Computed values

At the PET-OMat-S (machine-learned potential) level, CoNi₅Ir (I4mm, no. 107) shows a heat of formation of 0.0 eV/atom.
At the HSE06 level, SrZn₂YTe₄ (P2/m, no. 10) shows a heat of formation of -1.0 eV/atom.
According to vdW-DF-C09, Ni4AsN7 (R3) (remark: doubtful: it includes the strain energy of another functional's geometry) has a heat of formation of 0.1 eV/atom.
According to r2SCAN, LaNi2S4 (I41/a) (spins ferromagnetic) has a heat of formation of -1.1 eV/atom.
At the HSE06 level, CuAgGa₂Se₄ (P1, no. 1) (remark: doubtful: it includes the strain energy of another functional's geometry) shows a heat of formation of -0.5 eV/atom.
At the r2SCAN level, HfSnO4 (I-4m2) shows a heat of formation of -2.8 eV/atom.
At the PBEsol+D3(BJ) level, Cd3Be2STe4 (Cm) (remark: doubtful: it includes the strain energy of another functional's geometry) shows a heat of formation of -0.3 eV/atom.
At the PBEsol level, Na3AuTe2 (I4132) shows a heat of formation of -0.7 eV/atom.
According to SCAN, CsK3S2 (Ibam) (remark: doubtful: it includes the strain energy of another functional's geometry) has a heat of formation of -1.2 eV/atom.
According to SevenNet-0 (machine-learned potential), RbPtO6I (P-31m) has a heat of formation of -0.6 eV/atom.
At the PET-OMAD-S (machine-learned potential) level, InAl₃N₂P₂ (Cmm2, no. 35) shows a heat of formation of -0.6 eV/atom.
At the r2SCAN-L level, HfPt2Se5Te (P3m1) (remark: doubtful: it includes the strain energy of another functional's geometry) shows a heat of formation of -0.7 eV/atom.